Calculations on SnZnS2 (Pm) (-1% uniaxial strain along [100]) with rVV10 yield an elastic strain energy of 0.157 meV atom⁻¹ and a tension-positive uniaxial stress of -0.202 GPa. With PET-OMAD-S (machine-learned potential), we obtain for K2P4S7 (C2/c) a shear modulus (VRH average) of 7.77 GPa, a VRH-averaged elastic modulus E of 19.43 GPa, a Poisson's ratio (Hill) of 0.250, a polycrystalline P-wave velocity of 3.204 km/s, a transverse sound velocity v_t of the polycrystalline aggregate of 1.851 km/s and a Debye temperature from elastic wave velocities of 212.0 K. Calculations on PdNi2 (Immm, No. 71) with MEAM (force field) yield a shear modulus (VRH average) of 69.74 GPa, a VRH-averaged elastic modulus E of 186.2 GPa, a Poisson's ratio (Hill) of 0.335, a polycrystalline P-wave velocity of 5.305 km/s, a transverse sound velocity v_t of the polycrystalline aggregate of 2.645 km/s and a Debye temperature from elastic wave velocities of 381.4 K. Measurements on unstrained TiO2 (anatase, I41/amd) find an electron mass of 1 m_e (single crystal). With DFT (r2SCAN), we obtain for titanium dioxide-II (ε_[010] = -1%, uniaxial) (remark: doubtful) an average electron effective mass of 2.00 m_0. With DFT-PBE, we obtain for B2 ruthenium monosilicide (at 3 GPa) (remark: without LO-TO splitting) a highest optical phonon frequency at Γ of 234 cm^-1. With DFT (r2SCAN), we obtain for CV2 (P-3m1) (+1.5% biaxial strain in the (0001) plane) a N(E) within ~0.2 eV of E_F of 0.441 states/eV per atom, a Fermi-surface average of v_F of 2.313 10⁵ m/s, an elastic strain energy of 8.399 meV atom⁻¹ and a mean in-plane normal stress in the tension-positive convention of 8.028 GPa. Calculations on Y3Sc2AlN6 (P3m1) with DFT-PBE yield an a-axis lattice constant of 3.301 Å, a unit-cell parameter c of 16.03 Å, a mass density of 5.132 g/cm3, a mean nearest-neighbour (NN) spacing of 2.306 Å, a min. Sc–1NN distance of 2.299 Å and a longest Sc–neighbour distance in the first coordination sphere of 2.303 Å. With DFT-PBE, we obtain for RbK2Mn2F7 (I4/mmm, No. 139) (remark: not the ground state) a magnetic moment per atom of 0.83 μ_B/atom. With rev-vdW-DF2, we obtain for Pb2SSe (P4/mmm) a mass density of 7.807 g/cm3, a mean nearest-neighbour (NN) spacing of 3.033 Å, an a-axis lattice constant of 4.292 Å, a unit-cell parameter c of 6.066 Å and a shortest interatomic distance involving Pb of 3.033 Å. Experiment gives CdS (P63mc) a = 4.137 Å (wurtzite, 300 K) and a density of 4.82 g/cm³ (hexagonal, 298 K). With DFT-PBEsol, we obtain for wurtzite cadmium sulfide (P63mc, No. 186) an a-axis lattice constant of 4.118 Å, a unit-cell parameter c of 6.703 Å, a mass density of 4.874 g/cm3, a mean nearest-neighbour (NN) spacing of 2.518 Å, a min. Cd–1NN distance of 2.518 Å and a longest Cd–neighbour distance in the first coordination sphere of 2.523 Å. Calculations on magnesite (magnesium carbonate) (+3% (0001) biaxial strain) with HSE06@PBE yield a calculated direct gap E_g,dir of 7.585 eV. Calculations on Sc2InAlN4 (Pmmm) (at 15 GPa) with DFT-PBEsol (remark: without LO-TO splitting) yield a highest optical phonon frequency at Γ of 700 cm^-1. With MACE-MPA-0 (machine-learned potential), we obtain for HfSn2GeO8 (Cmm2, No. 35) (ε_[100] = -3%, uniaxial) a volume per atom of 11.6 Å³/atom. Calculations on InCuO (Cmme) with DFT-PBE yield an a-axis lattice constant of 6.008 Å, a b lattice parameter of 8.357 Å, a mass density of 5.803 g/cm3 and a mean nearest-neighbour (NN) spacing of 2.019 Å. Calculations on CuHgO2 (P3m1, No. 156) with MACE-MPA-0 (machine-learned potential) (remark: without LO-TO splitting) yield a highest optical phonon frequency at Γ of 470 cm^-1. With hybrid DFT (HSE06), we obtain for a 2D slab of AsTeCl an electron affinity χ of 3.69 eV. With DFT-PBEsol, we obtain for MgHg5Se3Te3 (P3m1, No. 156) a lowest zone-center optical phonon frequency (negative if imaginary) of 14.67 cm^-1. With DFT-PBEsol, we obtain for IrWO5 (Amm2, No. 38) a volume per atom of 12.9 Å³/atom. Calculations on WGeSi (Pm) (+2% biaxial strain in the (001) plane, other dimensions held) with DFT-PBE yield a mean nearest-neighbour (NN) spacing of 2.648 Å, a min. Ge–1NN distance of 2.651 Å and a longest Ge–neighbour distance in the first coordination sphere of 2.793 Å. With DFT (r2SCAN), we obtain for Ti8C5 (R-3m, No. 166) (+1% (0001) biaxial strain) a calculated VBM–CBM gap of 0.00 eV. Calculations on Hf2Ta5C7 (I4/mmm, No. 139) (ε_[110] = +2%, uniaxial) with DFT-PBE yield an a-axis lattice constant of 3.227 Å, a unit-cell parameter c of 31.50 Å, a mass density of 13.62 g/cm3, a mean nearest-neighbour (NN) spacing of 2.237 Å, a min. Hf–1NN distance of 2.256 Å and a longest Hf–neighbour distance in the first coordination sphere of 2.308 Å. With DFT-PBEsol, we obtain for MoPt2-type WPt2 a lowest zone-center optical phonon frequency (negative if imaginary) of 111.8 cm^-1. With PBE+D3(BJ), we obtain for AlB2-type CaSi2 (P6/mmm) a N(E) within ~0.2 eV of E_F of 0.515 states/eV per atom. With DFT-PBEsol, we obtain for SbGaNP (Pm, No. 6) (ε_[001] = +0.75%, uniaxial) a longest N–neighbour distance in the first coordination sphere of 2.310 Å and a mean ε_trans of -0.214 %. With DFT (r2SCAN), we obtain for LiAgF2 (R-3m, No. 166) (ε_[1-100] = -3%, uniaxial) a static dielectric constant of 8.3. Calculations on TiPtSi2 (P21/m, No. 11) (under biaxial strain of +2.25% in the (001) plane, other dimensions fixed) with DFT-PBEsol yield a N(E) within ~0.2 eV of E_F of 0.379 states/eV per atom, an elastic strain energy of 15.81 meV atom⁻¹ and a mean in-plane normal stress in the tension-positive convention of 7.137 GPa. Calculations on Co2Pd (P-3m1, No. 164) with SCAN yield a N(E) within ~0.2 eV of E_F of 0.729 states/eV per atom, a Fermi-surface average of v_F of 4.216 10⁵ m/s, a near-E_F spin polarization of -62.17 % and a highest spin magnetic moment among all atomic sites of 1.920 μB. Calculations on NiPd (P-3m1, No. 164) (ε_[11-20] = -0.5%, uniaxial) with CHGNet 0.3.0 (machine-learned potential) yield a volume per atom of 13.3 Å³/atom. Calculations on TiAlN2 (P4/mmm) with DFT-PBEsol yield an elastic stiffness coefficient c13 of 155.6 GPa, an elastic stiffness coefficient c33 of 467.3 GPa and an elastic stiffness coefficient c44 of 194.0 GPa. Calculations on HgZn4S5 (R3m, No. 160) with Stillinger-Weber (force field) yield a volume per atom of 20.8 Å³/atom. When unstrained Cu2O (cuprite, Pn-3m) is measured, the electron mass is 0.99 m_e (polaron mass, before polaron correction). Calculations on cuprite cuprous oxide (+1.2% (001) biaxial strain) with DFT (r2SCAN) yield an average electron effective mass of 0.92 m_0. Calculations on BaInBO3F2 (P-62c) with DFT-PBEsol yield a volume per atom of 13.1 Å³/atom.